[r²SCAN+rVV10] rearranged form of bare C54-TiSi₂(001), after adsorbing 0.6 F per nm², 1.57 nm² cell (remark: a rebuilt layer, which a real surface needn't reach; from a provisional projection): F-Ti ICOHP (avg.), added F attached to 2 Ti = -3.20 eV, ICOBI-derived mean bond order of F–Ti bonds formed by added F having 2 Ti in the first coordination shell = 0.37